amorphous InGaZnO4 (cooled at 3 K/ps), O atom (bonded to 1 In, 1 Ga and 2 Zn; 3.71 Å from the defect) at an O vacancy holding one H (charge -1; as H on metal; the missing O was bonded to 1 In, 1 Ga and 2 Zn; nearest metals Zn at 1.6 Å, Zn at 1.9 Å, Ga at 2.2 Å, In at 2.6 Å and Ga at 3.0 Å) by r²SCAN (remark: not checked against measurements; a learned potential made the glass; metals trap two of the electrons, and in HSE06 such forms are almost never as stable as charge +1; without the cell's charged background, about 0.2 eV higher per unit of positive charge; with the core hole its sign may differ) -> O 1s XPS binding energy shift (initial-state approximation) referenced to the mean of all O sites in the defect-free film 0.25 eV, initial-state chemical shift of the O 1s XPS binding energy from the same atom's defect-free value -0.13 eV